First-principles data

crystal	symmetry	case	theory	remark	result
C1 Ge1 Sn2	R3m	(11-20) face, 7.8 Å film	LDA	-	ionisation energy 4.40 eV
Al1 Ga4 Sb5	Imm2	(100) face, 4.4 Å film	LDA	doubtful: it includes the strain energy of another functional's geometry	surface formation energy 0.56 J m-2